When the (110) surface of Y3CoO6 [Cmc21] is calculated with r2SCAN+U (remark: with the H2O split), the ΔE$_{ads}$(H$_{2}$O) at a metal/metalloid cation site is -1.85 eV and the H$_{2}$O adsorption energy minus NH$_{3}$ adsorption energy on a metal/metalloid cation is -0.80 eV.
We ran r2SCAN on the (0001) surface plane of SrGa$_{2}$O(BO$_{3}$)$_{2}$ [R$\bar{3}$c] (on: cation) and found that its ΔE$_{ads}$(H$_{2}$O) at a metal/metalloid cation site is -1.10 eV, its ΔE$_{ads}$(NH$_{3}$) at a metal/metalloid cation site is -0.96 eV and its H$_{2}$O adsorption energy minus NH$_{3}$ adsorption energy on a metal/metalloid cation is -0.14 eV.
We ran r2SCAN on the (100) surface plane of Ba$_{8}$ZrTi$_{7}$O$_{24}$ [I4mm] (remark: with the H2O split) and found that its ΔE$_{ads}$(H$_{2}$O) at a metal/metalloid cation site is -1.23 eV and its H$_{2}$O adsorption energy minus NH$_{3}$ adsorption energy on a metal/metalloid cation is -0.19 eV.
We ran r2SCAN+U on the (023) surface plane of CoTi$_{2}$O$_{5}$ [Cmcm] and found that its ΔE$_{ads}$(H$_{2}$O) at a metal/metalloid cation site is -0.78 eV, its ΔE$_{ads}$(NH$_{3}$) at a metal/metalloid cation site is -0.97 eV and its H$_{2}$O adsorption energy minus NH$_{3}$ adsorption energy on a metal/metalloid cation is 0.19 eV.
We ran r2SCAN on the (011) surface plane of kotoite (Mg$_{3}$(BO$_{3}$)$_{2}$) and found that its ΔE$_{ads}$(H$_{2}$O) at a metal/metalloid cation site is -0.97 eV, its ΔE$_{ads}$(CO) at a metal/metalloid cation site is -0.32 eV and its CO adsorption energy minus H$_{2}$O adsorption energy on a metal/metalloid cation is 0.66 eV.
When the (121) surface of Mg3VO4 [P2/c] is calculated with r2SCAN+U, the ΔE$_{ads}$(H$_{2}$O) at a metal/metalloid cation site is -0.70 eV, the ΔE$_{ads}$(NH$_{3}$) at a metal/metalloid cation site is -0.81 eV and the H$_{2}$O adsorption energy minus NH$_{3}$ adsorption energy on a metal/metalloid cation is 0.12 eV.
We ran r2SCAN on the (100) surface plane of Li$_{2}$Fe$_{2}$W$_{3}$O$_{12}$ [Pbcn] and found that its ΔE$_{ads}$(H$_{2}$O) at a metal/metalloid cation site is -0.63 eV, its ΔE$_{ads}$(CO) at a metal/metalloid cation site is -0.21 eV and its CO adsorption energy minus H$_{2}$O adsorption energy on a metal/metalloid cation is 0.42 eV.
When the (11-20) surface of Ca4CoO6 [R-3c] is calculated with r2SCAN+U (remark: with the H2O split), the ΔE$_{ads}$(H$_{2}$O) at a metal/metalloid cation site is -1.73 eV and the CO adsorption energy minus H$_{2}$O adsorption energy on a metal/metalloid cation is 1.32 eV.
We ran r2SCAN on the (010) surface of CaAgAsO4 [Cmcm] and found that its ΔE$_{ads}$(H$_{2}$O) at a metal/metalloid cation site is -1.17 eV, its ΔE$_{ads}$(NH$_{3}$) at a metal/metalloid cation site is -1.09 eV and its H$_{2}$O adsorption energy minus NH$_{3}$ adsorption energy on a metal/metalloid cation is -0.09 eV.
We ran r2SCAN on the (110) surface plane of CdInAlO$_{4}$ [Imma] (remark: with the H2O split) and found that its ΔE$_{ads}$(H$_{2}$O) at a metal/metalloid cation site is -1.02 eV and its H$_{2}$O adsorption energy minus NH$_{3}$ adsorption energy on a metal/metalloid cation is -0.07 eV.
We ran r2SCAN on the (121) surface plane of InCrO$_{3}$ [Pnma] (remark: with the H2O split) and found that its ΔE$_{ads}$(H$_{2}$O) at a metal/metalloid cation site is -2.01 eV and its H$_{2}$O adsorption energy minus NH$_{3}$ adsorption energy on a metal/metalloid cation is -0.35 eV.
When the (201) surface plane of La$_{2}$MoO$_{5}$ [P4/m] is calculated with r2SCAN+U (remark: with the H2O split), the ΔE$_{ads}$(H$_{2}$O) at a metal/metalloid cation site is -1.42 eV and the H$_{2}$O adsorption energy minus NH$_{3}$ adsorption energy on a metal/metalloid cation is -0.11 eV.
We ran r2SCAN on the (01$\bar{1}$2) surface plane of Ba$_{3}$ZnNb$_{2}$O$_{9}$ [P$\bar{3}$m1] and found that its ΔE$_{ads}$(H$_{2}$O) at a metal/metalloid cation site is -0.89 eV, its ΔE$_{ads}$(NH$_{3}$) at a metal/metalloid cation site is -0.71 eV and its H$_{2}$O adsorption energy minus NH$_{3}$ adsorption energy on a metal/metalloid cation is -0.18 eV.
When the (100) surface plane of Cu$_{3}$Co$_{3}$Te$_{2}$O$_{12}$ [I2$_{1}$3] is calculated with r2SCAN+U (remark: with the H2O split), the ΔE$_{ads}$(H$_{2}$O) at a metal/metalloid cation site is -2.57 eV and the H$_{2}$O adsorption energy minus NH$_{3}$ adsorption energy on a metal/metalloid cation is -0.83 eV.
We ran r2SCAN+U on the (111) surface plane of MgMo$_{2}$O$_{4}$ [Fd$\bar{3}$m] (remark: with the H2O split) and found that its ΔE$_{ads}$(H$_{2}$O) at a metal/metalloid cation site is -2.42 eV and its CO adsorption energy minus H$_{2}$O adsorption energy on a metal/metalloid cation is 1.06 eV.
When the (120) surface plane of MgVO$_{3}$ [Pnma] is calculated with r2SCAN+U, the ΔE$_{ads}$(H$_{2}$O) at a metal/metalloid cation site is -0.88 eV, the ΔE$_{ads}$(CO) at a metal/metalloid cation site is -0.36 eV and the CO adsorption energy minus H$_{2}$O adsorption energy on a metal/metalloid cation is 0.52 eV.
We ran r2SCAN on the (211) surface plane of pyrochlore Lu$_{2}$Ru$_{2}$O$_{7}$ (on: cation) (remark: with the H2O split) and found that its ΔE$_{ads}$(H$_{2}$O) at a metal/metalloid cation site is -1.80 eV.
We ran r2SCAN+U on the (011) surface plane of Sc$_{2}$VO$_{5}$ [P1] and found that its ΔE$_{ads}$(H$_{2}$O) at a metal/metalloid cation site is -1.43 eV, its ΔE$_{ads}$(CO) at a metal/metalloid cation site is -0.60 eV and its CO adsorption energy minus H$_{2}$O adsorption energy on a metal/metalloid cation is 0.83 eV.